Calculated properties

At the DFT (r2SCAN) level, Li2ZnSiO4 (Pmn2_1) shows a valence-band separation Ev1 − Ev2 of 0.08 eV. According to r2SCAN+rVV10, C14H16O (P-1) has a formation energy from the elements of -0.14 eV per atom. At the r2SCAN+rVV10 shifted to the HSE06 gap level, MgSbS2I (C2/m) shows a theoretical blueshift of the absorption onset from the bandgap of 0.03 eV, a direct optical absorption onset E_onset at 10 μm⁻¹ of 3.12 eV, a direct contribution to the absorption coefficient at 589 nm of 2.6 per μm and an ideal PCE at 0.5 μm absorber thickness (direct transitions only) of 20.7 %. According to DFT (r2SCAN), Sc8As4Se3 (C2/m) has a maximum ρλ over the transport axes of 28.5 ×10⁻¹⁶ Ω m². According to r2SCAN+rVV10, CaMg2BiP (P3m1) has a calcium electric field gradient (Vzz) of 0.03 ×10²¹ V/m², an electric field gradient asymmetry η at the calcium nucleus of 0.00, an absolute value of eQV_zz/h at the calcium nucleus of 0.030 MHz, a highest pure quadrupole resonance frequency of calcium of 0.006 MHz, a bismuth electric field gradient (Vzz) of 22.6 ×10²¹ V/m² and an electric field gradient asymmetry η at the bismuth nucleus of 0.00. According to DFT (r2SCAN), MnSi (P2_1/c) has a DOS at EF of 0.46 per eV per atom. At the r2SCAN+rVV10 level, Sr7Bi3N2 (Cmmm) shows a DOS at EF of 0.50 per eV per atom. According to DFT (r2SCAN), ZrRu5Ga4 (P4/mmm) has a N_4d(EF) of Zr in states/(eV·Zr atom) of 0.22, a N_4d(EF) of Ru in states/(eV·Ru atom) of 1.03, a N_4s(EF) of Ga in states/(eV·Ga atom) of 0.009 and a N_4p(EF) of Ga in states/(eV·Ga atom) of 0.15. According to DFT (r2SCAN), ZrNiAg (P4/nmm) has a formation energy from the elements of -0.24 eV per atom. At the DFT (r2SCAN) level, K2NaFeO3 (Cmme) shows an AFM–PM transition temperature TN of 140 K, a mean-field critical temperature of 821 K, a paramagnetic Curie temperature θp of -816 K, a magnon bandwidth of 90 meV, a maximum magnon velocity v_max of 42 km/s and a spin-wave velocity along the slowest direction of 8.5 km/s. At the r2SCAN+rVV10 level, Pr4N2Te3 (Pnma) shows a mean atomic volume of 27.9 Å^3/atom. According to DFT (r2SCAN), SrCu2GaSi (Imm2) has a N_4d(EF) of Sr in states/(eV·Sr atom) of 0.50, a N_3d(EF) of Cu in states/(eV·Cu atom) of 0.089, a N_4s(EF) of Ga in states/(eV·Ga atom) of 0.055, a N_4p(EF) of Ga in states/(eV·Ga atom) of 0.28 and a N_3p(EF) of Si in states/(eV·Si atom) of 0.35. At the DFT (r2SCAN) level, Cr3B2 (P4/mbm) shows a 11 component of the elastic stiffness tensor in Voigt notation of 533 GPa, a 12 component of the elastic stiffness tensor in Voigt notation of 90.7 GPa, a 13 component of the elastic stiffness tensor in Voigt notation of 125 GPa, a 33 component of the elastic stiffness tensor in Voigt notation of 518 GPa, a 44 component of the elastic stiffness tensor in Voigt notation of 234 GPa and a 66 component of the elastic stiffness tensor in Voigt notation of 206 GPa. At the DFT (r2SCAN) level, La4Rh7Bi6 (Im-3m) shows a 11 component of the elastic stiffness tensor in Voigt notation of 152 GPa, a 12 component of the elastic stiffness tensor in Voigt notation of 80.3 GPa and a 44 component of the elastic stiffness tensor in Voigt notation of 46.4 GPa. At the DFT (r2SCAN) level, YSc3Rh (Pmmn) (remark: metallic, and in good metals electrons carry most of the heat) shows a bulk modulus divided by modulus of rigidity of 2.77, a longitudinal speed of sound of 4.43 km/s, a speed of sound (transverse waves) of 2.19 km/s, an average speed of sound of 2.45 km/s, a Debye temperature of 255 K and a minimum lattice thermal conductivity κ_min of 0.60 W/mK. According to DFT (r2SCAN), Ag4Al5 (Cm) has an imaginary part of the interband dielectric function at 0.5 eV of 123, an imaginary part of the interband dielectric function at 0.75 eV of 82, an imaginary part of the interband dielectric function at 1 eV of 58, an imaginary part of the interband dielectric function at 1.25 eV of 46, an imaginary part of the interband dielectric function at 1.5 eV of 37 and an imaginary part of the interband dielectric function at 2 eV of 26. At the DFT (r2SCAN) level, inverse Heusler Fe2RuSi shows a N_3d(EF) of Fe in states/(eV·Fe atom) of 0.55, a N_4d(EF) of Ru in states/(eV·Ru atom) of 0.51 and a N_3p(EF) of Si in states/(eV·Si atom) of 0.10. According to DFT (r2SCAN), Ba3SrPa2O9 (C2) has an O 2p orbital occupancy per atom of 4.9 and an occupied O 2p band center relative to the valence band maximum of -1.59 eV. At the hybrid DFT (HSE06) level, AuScSnS3 (Pnma) shows a theoretical Eg^dir of 1.65 eV, a theoretical band gap including spin-orbit coupling of 0.56 eV and a theoretical smallest same-k valence-to-conduction gap with SOC of 1.59 eV. According to DFT (r2SCAN), VNiPt (Imm2) has an imaginary part of the interband dielectric function at 3 eV of 24 and an imaginary part of the interband dielectric function at 5 eV of 7.4. According to DFT (r2SCAN), BaPt2Sb2 (C2/m) has a Ba 5p orbital occupancy per atom of 6.0, an occupied Ba 5p band centre relative to EF of -13.54 eV, a Pt 5d orbital occupancy per atom of 9.2, an occupied Pt 5d band centre relative to EF of -3.42 eV, a Sb 5s orbital occupancy per atom of 1.7 and an occupied Sb 5s band centre relative to EF of -9.78 eV. According to r2SCAN+rVV10 shifted to the HSE06 gap, CsTlAl2Cl8 (R-3) has a static refractive index n(0) of 1.69, an electronic dielectric constant of 2.85, a refractive index at 589 nm of 1.71, a Δn(λ → ∞) of 0.003, a birefringence value (Δn) at λ = 589 nm of 0.004 and an Abbe's number of 41. According to DFT (r2SCAN), fcc ScH3 has a nearest-neighbour H–H distance of 2.06 angstrom and a nearest-neighbour Sc–H distance of 2.06 angstrom. According to DFT (r2SCAN), SrYPt2As2 (P63/mmc) has an Y 4d orbital occupancy per atom of 1.9, an occupied Y 4d band centre relative to EF of -3.02 eV, a Pt 5d orbital occupancy per atom of 9.1, an occupied Pt 5d band centre relative to EF of -3.32 eV, an As 4s orbital occupancy per atom of 1.6 and an occupied As 4s band centre relative to EF of -11.50 eV.